{"formula": "bare (-111) surface of monoclinic HfO₂", "case": "surface Hf atom (bonded to 6 O, and to Cl of the adsorbate; 1.3 Å below the adsorbate-free surface's top heavy atom) beside reacted HCl (split into Cl (on Hf) and H (on O)), adsorbed at an areal density of 0.76/nm²", "xc": "HSE06 ΔSCF on r2SCAN+rVV10 geometries", "remark": "its lab check passed, but had no case like this; its calibration, in a metal, may not carry over; other products may be lower; less sure for a transition metal in a compound", "Hf 4f7/2 binding energy (referenced to the vacuum level of the adsorbate-free surface, calibrated to one measured line) [eV]": 21.65}